* YBiTe3 (P21/m): r²SCAN+rVV10 average self-force constant of Y 97 N/m, average self-force constant of Bi 79 N/m, average self-force constant of Te 75 N/m
* orthorhombic K2NaInP2 (Ibam, no. 72): r²SCAN+rVV10 average self-force constant of K 27 N/m, average self-force constant of Na 47 N/m, average self-force constant of In 125 N/m, average self-force constant of P 89 N/m
* monoclinic FePO4·H2O (C2/c, no. 15): r²SCAN+U average self-force constant of Fe 273 N/m, average self-force constant of H 208 N/m, average self-force constant of P 983 N/m, average self-force constant of O 379 N/m
* cubic Ba2AlRuO6 (Fm-3m, no. 225): r²SCAN average self-force constant of Ba 157 N/m, average self-force constant of Al 171 N/m, average self-force constant of Ru 510 N/m, average self-force constant of O 170 N/m